First-principles data

Q: What does r2SCAN + SOC give for V3NbSe2S6 in Pmm2?
A: The orbital moment of Se for c-axis magnetisation is 0.004 Bohr magnetons.

Task: estimate the r2SCAN + SOC result for RhNiCo in Imm2.
Answer: orbital moment of Rh for c-axis magnetisation 0.064 Bohr magnetons and Rh orbital magnetic moment (spin quantization axis along b) 0.058 Bohr magnetons

Q: What does r2SCAN + SOC give for Ni5Fe4 in Immm?
A: The orbital moment per Fe atom (M ∥ a) is 0.046 Bohr magnetons and the Fe orbital magnetic moment (spin quantization axis along b) is 0.048 Bohr magnetons.

Task: estimate the r2SCAN + SOC result for Y5FeAg2 in Pbam.
Answer: orbital moment of Fe for c-axis magnetisation 0.042 Bohr magnetons and orbital moment per Fe atom (M ∥ a) 0.038 Bohr magnetons

Task: estimate the r2SCAN + SOC result for IrNiFe2 in Cmmm.
Answer: orbital moment per Fe atom (M ∥ a) 0.067 Bohr magnetons

Q: What does r2SCAN + SOC give for MnY2Te4 in Fd-3m?
A: The Mn orbital magnetic moment (spin quantization axis along [1 −1 0]) is 0.022 Bohr magnetons and the Mn orbital magnetic moment (spin quantization axis along [110]) is 0.022 Bohr magnetons.

Q: What does r2SCAN + SOC give for SnCo8Sc3 in P3m1?
A: The tin orbital moment m_orb for the [0.15 −0.15 1] spin direction is -0.004 Bohr magnetons.

Task: estimate the r2SCAN + SOC result for Pd12Mn3V in P4/mmm.
Answer: orbital moment of V for c-axis magnetisation 0.013 Bohr magnetons and orbital moment per V atom (M ∥ a) 0.007 Bohr magnetons

Task: estimate the r2SCAN + SOC result for Ir2MnZr3 in P4/mmm.
Answer: orbital moment of Mn for c-axis magnetisation 0.011 Bohr magnetons, orbital moment of Ir for c-axis magnetisation 0.010 Bohr magnetons, Mn orbital magnetic moment (spin quantization axis along [110]) 0.006 Bohr magnetons and Ir orbital magnetic moment (spin quantization axis along [110]) 0.021 Bohr magnetons

Q: What does r2SCAN + SOC give for CrMgK2F6 in I4/mmm?
A: The orbital moment per Cr atom (M ∥ a) is -0.010 Bohr magnetons.

Q: What does r2SCAN + SOC give for ZnMnMg14 in P-6m2?
A: The orbital moment of Mn for c-axis magnetisation is 0.016 Bohr magnetons and the orbital moment per Mn atom (M ∥ a) is 0.016 Bohr magnetons.

Task: estimate the r2SCAN + SOC result for Mn2Ag3LiO6 in C2/m.
Answer: orbital moment per Mn atom (M ∥ a) -0.014 Bohr magnetons and Mn orbital magnetic moment (spin quantization axis along b) -0.014 Bohr magnetons

Q: What does r2SCAN + SOC give for MnAu8 in I4/mmm?
A: The orbital moment of Mn for c-axis magnetisation is 0.003 Bohr magnetons and the Mn orbital magnetic moment (spin quantization axis along [1 −1 0]) is 0.005 Bohr magnetons.

Q: What does r2SCAN + SOC give for Pt8Rh2Fe in C2/m?
A: The Fe orbital magnetic moment (spin quantization axis along b) is 0.073 Bohr magnetons, the Rh orbital magnetic moment (spin quantization axis along b) is 0.030 Bohr magnetons, the iron orbital moment m_orb for the [0.23 0 1] spin direction is 0.072 Bohr magnetons and the rhodium orbital moment m_orb for the [0.23 0 1] spin direction is 0.028 Bohr magnetons.

Q: What does r2SCAN + SOC give for RuCrTaTi in P4mm?
A: The orbital moment of Ru for c-axis magnetisation is 0.005 Bohr magnetons.

Task: estimate the r2SCAN + SOC result for Pt4Co in R-3m.
Answer: orbital moment per Co atom (M ∥ a) 0.044 Bohr magnetons